1. AmAl₃EuO₇ (Cmm2, #35): r2SCAN magnetic moment at the Eu site 6.49 μB, magnetic moment at the Am site 5.79 μB
2. CuCeSe₂ (P2₁/c, #14): r2SCAN magnetic moment at the Ce site 1.00 μB
3. NiPS₄ (C2/m, #12): r2SCAN+rVV10 magnetic moment at the Ni site 0.70 μB
4. Cu3CrF8 (C2): r2SCAN+U magnetic moment at the Cr site 2.38 μB
5. NpAcNa₂Cl₈ (P2/m, #10): r2SCAN+rVV10 magnetic moment at the Np site 3.76 μB
6. InCoTi (P-62m, #189): r2SCAN magnetic moment at the Ti site -0.08 μB
7. NpB₁₂ (Fm-3m, #225): r2SCAN magnetic moment at the Np site 3.10 μB
8. CrLiP₂Se₆ (C2, #5): r2SCAN+rVV10 magnetic moment at the Cr site 2.88 μB
9. PuLa₂Cs₃Te₆ (C2/m, #12): r2SCAN+rVV10 magnetic moment at the Pu site 4.98 μB
10. BaCrN3 (Cmcm): r2SCAN magnetic moment at the Cr site 1.17 μB
11. MgSc₆Y (P-6m2, #187): r2SCAN magnetic moment at the Y site 0.28 μB, magnetic moment at the Mg site 0.09 μB
12. BaYB₂O₆ (R-3, #148): r2SCAN magnetic moment at the O site 0.11 μB
13. cubic Mn₇PbO₁₂: r2SCAN+U magnetic moment at the O site -0.05 μB
14. Ra3Tc2O9 (R-3m): r2SCAN magnetic moment at the Tc site 0.48 μB
15. Nb₄FeSe₈ (P6₃/mmc, #194): r2SCAN magnetic moment at the Fe site 3.24 μB
16. PuHS (P-6m2, #187): r2SCAN magnetic moment at the Pu site 4.20 μB, magnetic moment at the S site -0.07 μB
17. MnCrAs (F-43m, #216): r2SCAN magnetic moment at the Cr site 3.25 μB, magnetic moment at the Mn site -3.32 μB, magnetic moment at the As site -0.04 μB; vs measured: MnCrAs (Cu2Sb type, P4/nmm): ordered moment = 0.41 μB (for Cr, M(I) site, mainly Cr), ordered moment = 3.14 μB (for Mn, M(II) site, mainly Mn)
18. PuMnSrO₆ (P-31c, #163): r2SCAN+U magnetic moment at the Mn site 2.59 μB, magnetic moment at the Pu site 2.18 μB
19. Ca2LaNi (Cmcm): r2SCAN magnetic moment at the La site 0.05 μB
20. RbCr2PaO8 (C2/m): r2SCAN magnetic moment at the Cr site 0.70 μB, magnetic moment at the Pa site 0.08 μB
21. RbNaNpCl5 (C2/c): r2SCAN+rVV10 magnetic moment at the Np site 3.68 μB
22. PaInNaCl₆ (P-31c, #163): r2SCAN+rVV10 magnetic moment at the Pa site 0.93 μB
23. Au₂Ni₃Sr (P6/mmm, #191): r2SCAN magnetic moment at the Ni site 0.58 μB, magnetic moment at the Au site 0.03 μB
24. AuLa₂Ge (Fm-3m, #225): r2SCAN magnetic moment at the La site 0.20 μB, magnetic moment at the Au site 0.07 μB, magnetic moment at the Ge site -0.05 μB